With r2SCAN + SOC, we obtain for orthorhombic PtPdS2 [No. 47] (remark: The undoped crystal's own electrons and holes change the coefficient by 10 μV/K or more up to 10¹⁹ per cm³ at 300 K, up to 10²⁰ at 600 K and up to 10²⁰ at 900 K, and the second set's often at heavier doping and lower temperature too. Those values hang on the gap, and on giving electrons and holes the same relaxation time. r2SCAN usually makes a gap too narrow. HSE06 gives these bands a gap of 0.96 eV) an intrinsic σ/τ along the a axis at room temperature of 0.11 ×10¹⁸ per Ω m s, an intrinsic σ/τ along the a axis at 600 K of 1.5 ×10¹⁸ per Ω m s, an intrinsic σ/τ along the a axis at 900 K of 4.9 ×10¹⁸ per Ω m s, a b-axis electrical conductivity per relaxation time σ/τ of the undoped material at room temperature of 0.076 ×10¹⁸ per Ω m s, a b-axis electrical conductivity per relaxation time σ/τ of the undoped material at 600 K of 1.1 ×10¹⁸ per Ω m s and a b-axis electrical conductivity per relaxation time σ/τ of the undoped material at 900 K of 3.6 ×10¹⁸ per Ω m s.
Calculations on orthorhombic caesium chlorochromate (CsCrO3Cl) [No. 62] with r2SCAN meta-GGA yield a cv at 298 K of 0.442 kJ/(kg K).